Calculated properties

rev-vdW-DF2 run on incoming O atom adsorbed on Ru(10-15) with 8.9 O per nm² already on the surface, 1.35 nm² surface supercell (remark: the layer rearranges into a higher form than its reference, and a lower one may exist; the search may have missed a lower arrangement of the layer) finished: shortest O–Ru bond length between adsorbate and surface = 1.97 angstrom